First-principles data

| formula | symmetry | case | functional | mean distance to the nearest neighbour [Å] | mean distance from the W site to its first shell of neighbours [Å] |
|---|---|---|---|---|---|
| W3AgO8 | C2/m, monoclinic | on the lattice of Cr3AgO8 | DFT-PBEsol | 1.876 | 1.861 |